SevenNet-l3i5+D3(BJ) (machine-learned potential) gives SrZn2F6 (space group C2/m) (+1.2% biaxial strain in the (001) plane) a strain energy of 1.162 meV atom⁻¹ and an average in-plane stress (tensile positive) of 1.025 GPa.

DFT-PBEsol gives cubic ordered BaHf₀.₅Zr₀.₅O₃ (space group Fm-3m, no. 225) (-2% biaxial strain in the (001) plane) a strain energy of 15.18 meV atom⁻¹ and an average in-plane stress (tensile positive) of -8.525 GPa.

PET-OMat-S (machine-learned potential) predicts that Ta2PtPd (space group Cmmm) (+1.5% biaxial strain in the (001) plane) has a strain energy of 11.30 meV atom⁻¹ and an average in-plane stress (tensile positive) of 7.173 GPa.

r2SCAN-L predicts that monoclinic SnCdO₃ (space group P2₁/m, no. 11) (-2.25% uniaxial strain along [010], other dimensions held) has a strain energy of 5.260 meV atom⁻¹ and a uniaxial stress (tension positive) of -4.681 GPa.

DFT-PBEsol predicts that AlN (-3.6% biaxial strain in the (10-10) plane, other dimensions held) has a strain energy of 43.16 meV atom⁻¹ and an average in-plane stress (tensile positive) of -19.41 GPa.

PET-MAD-S 1.6 (machine-learned potential) predicts that tetragonal WTaGeSi₃ (space group P4mm, no. 99) (+1.6% biaxial strain in the (100) plane) has a strain energy of 9.082 meV atom⁻¹ and an average in-plane stress (tensile positive) of 6.178 GPa.

PBEsol+D3(BJ) predicts that rhombohedral AlCdSbSe (space group R3m, no. 160) (-3% biaxial strain in the (0001) plane) has a strain energy of 17.45 meV atom⁻¹ and an average in-plane stress (tensile positive) of -3.365 GPa.

DFT (r2SCAN) gives zinc-blende BeS (space group F-43m) (+1.5% biaxial strain in the (110) plane, other dimensions held) a strain energy of 4.668 meV atom⁻¹ and an average in-plane stress (tensile positive) of 3.482 GPa.